DFT results

[HSE] an O vacancy with added S near the interface of amorphous Al2O3 on amorphous InGa3Zn2O8, 0.7 Å into the amorphous Al2O3 from interface 1 (remark: one site in one model; a lower state of another sort isn't counted; a lower structure may be missing; the passivant doesn't stay bonded at the defect; includes a wider rearrangement of the stack; an unsure charge correction; not checked against measurements): binding energy (positive if bound) relative to a free S atom (Fermi level at the VBM of amorphous InGa3Zn2O8) = 9.75 eV, binding energy (positive if bound) relative to a free S atom (Fermi level at mid-gap of amorphous InGa3Zn2O8) = 4.03 eV